{"compound": "near-interface H interstitial at Al2O3 on GaN(0001)", "system": "in GaN, 3.5 Å from interface 2 on its N face (000-1) facing Al2O3, relaxed with 1 N bond(s) at charge +1 and 3 Ga bond(s) at charge -1", "method": "HSE", "remark": "one site in one model; one charge is only metastable; the H stays a proton, with its electrons on the stack's own atoms; its depth differs with its charge; this method missed its lab check; includes rebonding", "defect transition level above the valence band of GaN for charge 0 → +1, without lattice relaxation after the transition [eV]": 2.39, "relaxation energy after the vertical transition from charge 0 to +1 [eV]": 1.79, "configuration coordinate displacement ΔQ for the +1/0 transition [amu^½ Å]": 7.3}
{"compound": "an O vacancy near the interface of SiO2 on GaN(1-100)", "system": "5.4 Å into the amorphous SiO2 from interface 2, at a site bonded to 2 Si", "method": "HSE", "remark": "one site in one model; a metastable level; this method missed its lab check; includes rebonding", "defect transition level above the valence band of GaN for charge +1 → 0, without lattice relaxation after the transition [eV]": 2.53, "relaxation energy after the vertical transition from charge +1 to 0 [eV]": 2.27, "configuration coordinate displacement ΔQ for the +1/0 transition [amu^½ Å]": 2.9}